Simulation summary

We ran r2SCAN+rVV10 on Mo(110) on Ti2N(111) (anti-rutile structure) and found that its reversible work per unit area to separate the interface into two free surfaces is 3.74 J/m2, its adhesion energy W$_{ad}$ (capped at twice the metal's surface energy) is 3.74 J/m2, its Young contact angle θ$_{Y}$ is 84 ° and its equilibrium interfacial distance d$_{0}$ is 2.12 Å.